DFT results

PBEsol gives the InLi2Ni (110) surface in F-43m, no. 216 (10.8 Å slab) a work function Φ of 3.86 eV.